DFT results

Si(001)–SiO2 interface model 3, Si atom (bonded to 4 Si at 2.31 to 2.36 Å; 2.4 Å from the defect's centre; 4.8 Å into the Si from the interface) at a Si vacancy (charge +1; spin moment 1 μB; 3.4 Å into the Si from the interface) in a stack by HSE06 ΔSCF (remark: atoms' shifts narrowly missed their lab check; one small model of the interface; the mean of any spin-split line; atoms move off their sites; the defect has rebonded away from its first site; the frozen core made Si's shifts 12% too large in test molecules) -> Si 2p CLS vs. the average BE inside defect-free Si 0.14 eV
4H-SiC(11-20)/SiO2 interface structure, Si atom (bonded to 1 N at 1.76 Å, 1 O at 1.79 Å and 2 C at 1.80 to 1.82 Å; bonded to the added N; 0.9 Å into the 4H-SiC from the interface) at N on C's site with added H (charge +2; 0.5 Å into the 4H-SiC from the interface) in a stack by HSE06 ΔSCF (remark: atoms' shifts narrowly missed their lab check; one small model of the interface; the frozen core made Si's shifts 12% too large in test molecules) -> XPS binding-energy shift of Si 2p from the same atom's defect-free value 2.52 eV
m-phase HfO2(001) on an amorphous SiO2 layer, Si atom (bonded to 3 O at 1.68 to 1.71 Å and 1 Hf at 2.86 Å; 1.3 Å from the defect's centre; 0.6 Å into the amorphous SiO2 from the interface) at an O vacancy (charge -1; spin moment 1 μB; 0.6 Å into the amorphous SiO2 from the interface) in a stack by HSE06 ΔSCF (remark: atoms' shifts narrowly missed their lab check; one small model of the interface; the mean of any spin-split line; the frozen core made Si's shifts 12% too large in test molecules) -> Si 2p binding energy shift relative to the average inside the defect-free amorphous SiO2 -2.61 eV